Simulation summary

Calculations on C4 N4 Pt1 Sr1 (I4₁/a) with DFT (r2SCAN) yield a magnetic moment of 0.00 μB per atom.
With DFT (r2SCAN), we obtain for LiSrP (Pnma) a magnetic moment of 0.00 μB per atom.
With r2SCAN+U, we obtain for LiVTc2O6 (R3) a magnetic moment of 0.20 μB per atom.
With DFT (r2SCAN), we obtain for As2 Mn1 Ti2 V1 (P4̄m2) a magnetic moment of 0.00 μB per atom.